[PBEsol] MoTe2: monolayer MoTe2 with 3 Mo added, structure 727939: energy relative to the initial configuration = -1.43 eV
[PBEsol] Si: the Si(001) surface with 1 Cl and 2 Ge added, structure a2a3e2: energy relative to the initial configuration = -0.33 eV
[PBEsol] SiO2: α-quartz with 1 C, 1 Na and 1 O added, in charge state +1, structure f69871: energy relative to the initial configuration = -0.25 eV
[PBEsol] SiC: 4H-SiC with 3 C and 1 O added, and 2 Si removed, structure a258b6: energy relative to the initial configuration = -1.38 eV
[r2SCAN] ZrO2: monoclinic ZrO2 with 2 N and 3 H added, in charge state +1, structure e28dae: energy relative to the initial configuration = 0.23 eV
[PBEsol] AlN: AlN with 1 C, 2 Sc and 1 H added, and 2 Al and 1 N removed, in charge state +1, structure 220cf9: energy relative to the initial configuration = -1.02 eV
[r2SCAN] HfO2: monoclinic HfO2 with 1 N and 1 O added, in charge state −1, structure c2ba30: energy relative to the initial configuration = -0.45 eV
[PBEsol] InP: InP with 3 P removed, in charge state +1, structure 1de7a9: energy relative to the initial configuration = -0.34 eV
[PBEsol] WSe2: monolayer WSe2 with 1 Au, 1 F and 2 W added, and 3 Se removed, structure 686846: energy relative to the initial configuration = -5.28 eV
[PBEsol] GaAs: GaAs with 1 B and 2 H added, and 1 Ga removed, in charge state −2, structure dc8f55: energy relative to the initial configuration = -0.11 eV
[PBEsol] GaN: GaN with 2 N added, in charge state +1, structure 485e48: energy relative to the initial configuration = -0.72 eV
[PBEsol] BN: monolayer hexagonal BN with 1 O added, and 2 B and 1 N removed, structure c94c93: energy relative to the initial configuration = -1.74 eV
[PBEsol] Cu: the Cu(111) surface with 2 Cu and 1 Si added, structure be2ea7: energy relative to the initial configuration = 0.05 eV
[PBEsol] MoS2: monolayer MoS2 with 3 O added, structure 874278: energy relative to the initial configuration = -5.33 eV
[r2SCAN] Al2O3: α-Al2O3 with 1 F and 2 O added, in charge state −1, structure 366182: energy relative to the initial configuration = -0.98 eV
[PBEsol] InAs: InAs with 4 As added, in charge state +1, structure b6c2d9: energy relative to the initial configuration = 0.74 eV
[PBEsol] InSe: monolayer InSe with 1 Au and 2 O added, and 1 Se removed, structure f363b7: energy relative to the initial configuration = -3.27 eV